formula	symmetry	system	method	remark	result
Nb3P	P42/n	-	rev-vdW-DF2	not checked against measurements	free energy of formation from the elements (solid Nb + black phosphorus) at 200 °C, harmonic approximation -0.635 eV/atom; free energy of formation from the elements (solid Nb + black phosphorus) at 300 °C, harmonic approximation -0.630 eV/atom; free energy of formation from the elements (solid Nb + black phosphorus) at 400 °C, harmonic approximation -0.625 eV/atom
AlMe2(OiPr) adsorbed on a free monolayer of MoS2, with one top S in 16 missing	-	coverage 0.72 per nm², intact	ωB97M-V//r2SCAN+rVV10	not checked against measurements; counts from the monomer, though the vapour can be largely dimers	adsorption energy E$_{ads}$ (negative = exothermic) -0.86 eV
clean molybdenum (110) surface	-	ordered monolayer of the sulfonic acid C8H18O3S (R-SO3H → RSO3* + ½ H2, R = octyl), areal density 4.77 nm⁻², 1-molecule supercell	rev-vdW-DF2	this kind of calculation missed its lab check; such tilts were far too large	off-normal tilt of the molecular chains 35 degrees
alpha-quartz silica	-	Pt in an interstitial position, charge +1, spin 1/2, about C2 symmetry, nucleus: Si with 4 O at 1.59 to 1.67 Å, 2.78 Å from the atom with the most spin, mean of 2 alike	DD-PBE0 on HSE06 geometries	the isotropic part lacks core polarization	²⁹Si isotropic hyperfine coupling constant 2.85 MHz; b(²⁹Si) (A∥ = a + 2b) -0.47 MHz
hydroxylated α-Al2O3(0001), with 15.3 bridging OH per nm²	-	N atom (in C4H12NSi; bonded to H, C and Si; accepting an H bond from O) of the adsorbed product of the step O-H* + SiH2(NHtBu)2 → O-SiH2(NHtBu)* + tBuNH2, coverage 0.73 per nm²	r2SCAN ΔSCF on r2SCAN+rVV10 geometries	its lab check passed, but had no case like this; the product may have lower forms	N 1s binding energy (referenced to the vacuum level of the adsorbate-free surface, calibrated to one measured line) 402.68 eV
As dangling bond (backed by one As, one Ga and one In) with added F near the interface of Al2O3 on As-terminated In0.5Ga0.5As(001)	-	1.3 Å inside In$_{0.5}$Ga$_{0.5}$As from interface 2, where its bottom As-terminated (001) surface meets Al$_2$O$_3$	DFT-HSE06	one site in one model; the passivant doesn't stay bonded at the defect; the defect moves or rebonds away from this site	net spin moment, q = -1 1 μ_B; minimum bond length at the F atom (F–Al bond), charge state -1 1.705 angstrom; q$_{IAO}$(F), charge state -1 -0.60 e; Hirshfeld spin on the main spin-bearing atom, As, q = -1 0.59 μ_B
0.25 ML O(fcc)/Ir(111)-(2×2)	-	surface Ir atom (bonded to 9 Ir, and to Br of the adsorbate; 1.2 Å below the adsorbate-free surface's top heavy atom; one of 2 alike) beside reacted HBr (split into Br (on Ir) and H (on O)), adsorbed at an areal density of 0.98/nm²	PBEsol ΔSCF on r2SCAN+rVV10 geometries	other products may be lower	Ir 4f7/2 BE (vs. E$_F$, one-point calibration to experiment) 60.34 eV; Ir 4f7/2 relative binding energy (substrate line set to zero) -0.47 eV
an adatom of In on free-standing monolayer h-BN	-	-	r2SCAN+rVV10+SOC	such values missed their lab check	donor level (1+/0) above E$_v$ 1.88 eV; vacuum-aligned ε(+1/0) -4.16 eV
dissociative electron attachment to gas-phase GeH$_2$F yielding H⁻ and GeHF	-	-	r2SCAN-D4//ωB97X-D3(BJ)	not checked against measurements	thermochemical threshold E$_{th}$(0 K) 1.31 eV
Σ51 (117)[1-10] symmetric tilt grain boundary in CsCl-type NiAl	-	-	DFT-r2SCAN	-	r$_{void}$,max (void center to nearest nucleus) 2.01 angstrom
NF$_3$ on the TiN(111) surface passivated by 1 ML of oxygen in the next nitrogen lattice sites, a third of it O-H groups and the rest bare O	-	adsorbed as the whole molecule, 1.08 per square nanometre	r2SCAN+rVV10	an idealized termination; at best metastable, as a reacted form is lower in r2SCAN+rVV10	shortest nonbonded N···O distance between adsorbate N and surface O 2.84 angstrom; largest F-N bond length change upon adsorption 0.008 angstrom
isolated neutral Ni–Ni diatomic system	-	lowest-lying electronic state obtained	scalar-relativistic r2SCAN	-	energy difference ΔE between the second-lowest and lowest electronic configurations found at a separation of 1.6 Å 0.03 eV; energy difference ΔE between the second-lowest and lowest electronic configurations found at a separation of 1.8 Å 0.02 eV; energy difference ΔE between the second-lowest and lowest electronic configurations found at a separation of 2 Å 0.02 eV
the reaction Ni(iPr-amd)* + H* → Ni* + HiPr-amd* on Si-terminated NiSi2(111)	-	HiPr-amd: N,N'-diisopropylacetamidine, iPr-amd: N,N'-diisopropylacetamidinate	RPBE//rev-vdW-DF2	this method puts whole depositions too far uphill	Δ$_r$E for separately adsorbed species 0.58 eV
solid Al(NMe3)H3	-	molecular crystal, R3m, Z = 1 per primitive cell, hypothetical packing taken from the Ga analogue	r2SCAN+rVV10//rev-vdW-DF2	the same calculation in rev-vdW-DF2 missed its lab check on differences between like compounds; melting and decomposition are ignored; the crystal has an imaginary mode	log10 vapour pressure (Pa) at 0 °C -0.1; log10 vapour pressure (Pa) at 25 °C 1.0; log10 vapour pressure (Pa) at 50 °C 1.9; log10 vapour pressure (Pa) at 100 °C 3.4; temperature giving 1 Torr saturation vapor pressure over the solid 329 K
diamond cubic Si	Fd-3m	C on Si's site next to Zn on Si's site, net spin 1 μB at charge -1 and 0 μB at charge -2	DFT-HSE06	such values missed their lab check	0 K emission peak width (FWHM) for capture of a CBM electron by the -1 charge state 0.16 eV
cleavage of the Si–Si bond in the Si cluster model SiH$_2$(OH)-Si(OH)$_3$ by aqueous HF$_2$⁻	-	associative pathway, 3 additional explicit waters, etchant concentration 1 mol/L	r2SCAN-D4/SMD//B3LYP-D4	this method missed its lab check; B3LYP-D4 and ωB97M-V disagree, so the saddle may be misplaced	ΔG‡(25 °C, largest rise from reactants or any earlier minimum) 96.5 kJ mol⁻¹; log10(k$_{Eyring}$/s⁻¹) per bond at 25 °C with 1 mol/L etchant -4.1